monoclinic ZrO2 (P21/c), Si on Zr's site next to Y on Zr's site, charge -1, C1 symmetry by HSE06 at r2SCAN's lattice -> ⟨d(Si–O)⟩ over 4 O neighbors of the defect Si 1.651 angstrom
cubic yttrium oxide, complex formed by Al replacing Y and Si replacing Y, defect charge +1, C1 point symmetry by r²SCAN -> ⟨d(Si–O)⟩ over 4 O neighbors of the defect Si 1.680 angstrom, ⟨d(Al–O)⟩ over 2 O neighbors of the defect Al 1.847 angstrom, net integrated spin magnetization 0 Bohr magnetons